First-principles data

At the ωB97M-V//ωB97X-D3(BJ) level, gaseous ZrCl2 (name: zirconium dichloride) shows a spin degeneracy of the electronic ground state of 3.
According to ωB97M-V//ωB97X-D3(BJ), gaseous CoFCl2⁻ (anion of: dichlorofluorocobalt) has a spin degeneracy of the electronic ground state of 4.
At the ωB97M-V//ωB97X-D3(BJ) level, gaseous MoBr5⁻ (anion of: molybdenum pentabromide) shows a spin degeneracy of the electronic ground state of 3.
At the ωB97M-V//ωB97X-D3(BJ) level, gaseous Re(OMe)⁺ (cation of: methoxorhenium) shows a spin degeneracy of the electronic ground state of 6.
At the ωB97M-V//PBE0-D3(BJ) level, gaseous Ru(iPr-amd)2 (iPr-amd: N,N'-diisopropylacetamidinato) shows a ground-spin-state multiplicity of 3.
According to ωB97M-V//ωB97X-D3(BJ), gaseous Fe(NO)⁻ (anion of: nitrosyliron) (remark: spin-contaminated) has a spin degeneracy of the electronic ground state of 3.
At the ωB97M-V//ωB97X-D3(BJ) level, gaseous SOCl⁻ (anion of: chlorooxosulfur) (remark: a ground state's spin is unsure) shows a spin degeneracy of the electronic ground state of 3.
According to ωB97M-V//PBE0-D3(BJ), gaseous Ir(hfac)(C2H4)2 (hfac: hexafluoroacetylacetonato) has a ground-spin-state multiplicity of 1.
According to ωB97M-V//ωB97X-D3(BJ), gaseous MoCl2(CO) (name: carbonyldichloromolybdenum) (remark: a ground state's spin is unsure) has a spin degeneracy of the electronic ground state of 5.
At the ωB97M-V//ωB97X-D3(BJ) level, gaseous Rh(cyclo[C(CHCH3)CHCHCHCH])(chd) (chd: 1,3-cyclohexadiene) shows a ground-state spin degeneracy 2S+1 of 2.
At the ωB97M-V//ωB97X-D3(BJ) level, gaseous ZrCl(OH)⁺ (cation of: chloro(hydroxo)zirconium) shows a spin degeneracy of the electronic ground state of 2.
According to ωB97M-V//PBE0-D3(BJ), gaseous Ir(thd)(CO)2 (thd: 2,2,6,6-tetramethyl-3,5-heptanedionato) has a ground-spin-state multiplicity of 1.
According to ωB97M-V//ωB97X-D3(BJ), gaseous Pt(MeCp)Me2⁻ (anion of: dimethyl(methylcyclopentadienyl)platinum) has a spin degeneracy of the electronic ground state of 1.
At the ωB97M-V//ωB97X-D3(BJ) level, gaseous FeCpH(CO) (name: carbonyl(cyclopentadienyl)hydridoiron) shows a spin degeneracy of the electronic ground state of 3.
At the ωB97M-V//ωB97X-D3(BJ) level, gaseous CoBr⁻ (anion of: cobalt monobromide) (remark: a ground state's spin is unsure) shows a spin degeneracy of the electronic ground state of 4.
According to ωB97M-V//ωB97X-D3(BJ), gaseous AlH2(AsH3)⁺ (cation of: (arsine)dihydridoaluminium) has a spin degeneracy of the electronic ground state of 1.
According to ωB97M-V//ωB97X-D3(BJ), gaseous MnCl (name: manganese monochloride) has a spin degeneracy of the electronic ground state of 7.
At the ωB97M-V//ωB97X-D3(BJ) level, gaseous CrOCl2 shows a ground-state spin degeneracy 2S+1 of 3.
According to ωB97M-V//ωB97X-D3(BJ), gaseous HfCpCl⁻ (anion of: chloro(cyclopentadienyl)hafnium) has a spin degeneracy of the electronic ground state of 2.
According to ωB97M-V//ωB97X-D3(BJ), gaseous Mo(CH2SiH2CH2SiH2Cl)Cl4 has a ground-state spin degeneracy 2S+1 of 2.
According to ωB97M-V//ωB97X-D3(BJ), gaseous RuOBr2⁺ (cation of: dibromooxoruthenium) has a spin degeneracy of the electronic ground state of 2.
According to ωB97M-V//ωB97X-D3(BJ), gaseous Si(NMe2)(OMe) (name: (dimethylamido)(methoxo)silicon) has a spin degeneracy of the electronic ground state of 1.
According to ωB97M-V//PBE0-D3(BJ), gaseous ReF5 has a ground-spin-state multiplicity of 3.
At the ωB97M-V//ωB97X-D3(BJ) level, gaseous Nb(NtBu)(OH) (name: (tert-butylimido)(hydroxo)niobium) (remark: a ground state's spin is unsure) shows a spin degeneracy of the electronic ground state of 3.
At the ωB97M-V//ωB97X-D3(BJ) level, gaseous WCl4(NH2)⁺ (cation of: amidotetrachlorotungsten) shows a spin degeneracy of the electronic ground state of 1.
According to ωB97M-V//ωB97X-D3(BJ), gaseous GaCl(OiPr)⁺ (cation of: chloro(isopropoxo)gallium) (remark: the ion is at best metastable) has a spin degeneracy of the electronic ground state of 1.
According to ωB97M-V//PBE0-D3(BJ), gaseous FeCpMe(CO)2 has a ground-spin-state multiplicity of 1.
According to ωB97M-V//ωB97X-D3(BJ), gaseous OsF6⁻ (anion of: osmium hexafluoride) has a spin degeneracy of the electronic ground state of 4.
At the ωB97M-V//ωB97X-D3(BJ) level, gaseous PtOCl⁻ (anion of: chlorooxoplatinum) shows a spin degeneracy of the electronic ground state of 3.
According to ωB97M-V//ωB97X-D3(BJ), gaseous TaCl3(NMe2)⁺ (cation of: trichloro(dimethylamido)tantalum) has a spin degeneracy of the electronic ground state of 1.
At the ωB97M-V//ωB97X-D3(BJ) level, gaseous Co(EtCp)H (name: (ethylcyclopentadienyl)hydridocobalt) shows a spin degeneracy of the electronic ground state of 4.
According to ωB97M-V//ωB97X-D3(BJ), gaseous Ru(MeCp) (name: (methylcyclopentadienyl)ruthenium) has a spin degeneracy of the electronic ground state of 2.